- O7Sn2Sr3 [Cmcm]: HSE06 (remark: doubtful: it includes the strain energy of another functional's geometry) formation energy per atom -2.41 eV/atom
- Au6Ba2Ge3 [P-62m]: PET-OMAD-S (machine-learned potential) formation energy per atom -0.44 eV/atom
- CuSeTe [P2_13]: r2SCAN formation energy per atom -0.07 eV/atom
- Zr2HfTaC2N2 [C2/m]: optPBE-vdW (remark: doubtful: it includes the strain energy of another functional's geometry) formation energy per atom -1.36 eV/atom
- BCuSSe [Cc]: HSE06 formation energy per atom -0.35 eV/atom
- BaGeS4Sr [P2_1/m]: SCAN+rVV10 (remark: doubtful: it includes the strain energy of another functional's geometry) formation energy per atom -1.74 eV/atom
- BiSb3Se4Te2 [Cm], two-dimensional crystal, 1-layer: r2SCAN+D3(BJ) formation energy per atom -0.17 eV/atom
- red lead [P4_2/mbc]: r2SCAN+rVV10 formation energy per atom -1.20 eV/atom [expt.: formation enthalpy = -172.4 kcal/mol (291 K)]
- AlCo2Mo [Fm-3m]: PBEsol formation energy per atom -0.19 eV/atom
- RhAsTe [Pca21]: BEEF-vdW (remark: doubtful: it includes the strain energy of another functional's geometry) formation energy per atom -0.41 eV/atom
- ordered HMg0.5Hg0.5OF [Pm]: PBEsol formation energy per atom -1.76 eV/atom
- C3Ge2Si3 [C2]: PET-OMAD-S+D3(BJ) (machine-learned potential) formation energy per atom 0.24 eV/atom
- AgPtRh [P4/nmm]: AM05 (remark: doubtful: it includes the strain energy of another functional's geometry) formation energy per atom 0.01 eV/atom
- AgRhTi4 [P4/mmm]: SevenNet-0 (machine-learned potential) formation energy per atom -0.38 eV/atom
- ordered Ba0.5Sr0.5LaAl2O6 [I4/mmm]: TM (remark: doubtful: it includes the strain energy of another functional's geometry) formation energy per atom -3.12 eV/atom
- CoNiCu3 [I4mm]: r2SCAN+rVV10 (remark: doubtful: it includes the strain energy of another functional's geometry) formation energy per atom 0.04 eV/atom
- ordered K0.5Na0.25Li0.25AgI2 [P222]: PBEsol formation energy per atom -0.88 eV/atom
- ordered Al0.4Ga0.6P0.4As0.6 [Cm]: PET-OMAD-S+D3(BJ) (machine-learned potential) formation energy per atom -0.35 eV/atom
- In2Ga2BAs5 [R3m]: r2SCAN formation energy per atom -0.16 eV/atom
- S2Se2SnZr [C2/m]: rVV10 formation energy per atom -0.91 eV/atom
- GeNb5 [Cmmm]: PET-OMat-S (machine-learned potential) formation energy per atom -0.16 eV/atom
- BeHg5Te6 [Cm]: PBEsol formation energy per atom -0.16 eV/atom
- SrMgGa [Pnma]: PBEsol formation energy per atom -0.32 eV/atom
- BiCu2F4S2Sb [Amm2]: WC (remark: doubtful: it includes the strain energy of another functional's geometry) formation energy per atom -1.24 eV/atom
- MgScZr2 [P4mm]: PET-MAD-S 1.6 (machine-learned potential) formation energy per atom 0.01 eV/atom
- Pb2Pd6Sc [P-62m]: PET-OMAD-S (machine-learned potential) formation energy per atom -0.41 eV/atom
- Ga2LaSc [Fm-3m]: PBEsol formation energy per atom -0.56 eV/atom
- AlGaInTe3 [Cm]: SevenNet-l3i5+D3(BJ) (machine-learned potential) formation energy per atom -0.29 eV/atom
- BaPd2Sn2 [P4/nmm]: r2SCAN formation energy per atom -0.75 eV/atom
- Br4CoCr3Te4 [P1]: HSE06 (remark: doubtful: it includes the strain energy of another functional's geometry) formation energy per atom -0.69 eV/atom
- CuGeSc [P-62m]: r2SCAN formation energy per atom -0.72 eV/atom
- ordered Sn1.5Si5.5C [P3m1]: vdW-DF3-opt1 (remark: doubtful: it includes the strain energy of another functional's geometry) formation energy per atom 0.35 eV/atom